Simulation summary

At the r²SCAN level, one bromine atom introduced into the amorphous WSi2 structure (in one cell, at the highest saddle of the easiest endless path, with nearby atoms Si 2.40, W 2.48, Si 2.50, Si 2.57, Si 2.72 Å away) (remark: a learned potential made the glass) shows an atoms-in-molecules (AIM) net charge on the Br atom of -0.69 e, an approximate partial atomic volume of bromine of 33.9 Å³ and a displacement of the most displaced host atom (Si) of 1.50 Å.